According to r2SCAN+rVV10, a surface In atom (bonded to 3 O, and to O of the adsorbate; 1.5 Å below the adsorbate-free surface's top heavy atom) beside reacted H2O (split into OH (on Ga and In) and H (on O)) on bare amorphous InGaZnO4 (coverage 0.86 per nm²) (remark: one small patch, and a learned potential made the glass; other products may be lower) has a shortest bond length In-O of 1.97 Å, a longest bond length In-O of 2.24 Å and a bond length In-O (to the adsorbate) of 2.14 Å.
According to r2SCAN+rVV10, a surface In atom (bonded to 5 O, and to O of the adsorbate; 1.3 Å below the adsorbate-free surface's top heavy atom; one of 2 alike) beside the adsorbed product of the step MoO2Cl2 → MoO2Cl* + Cl* on uncovered (111) face of In2O3 in its bixbyite form (surface coverage 0.56 nm⁻²) (remark: the product may have lower forms) has a shortest bond length In-O of 2.12 Å, a longest bond length In-O of 2.20 Å and a bond length In-O (to the adsorbate) of 2.26 Å.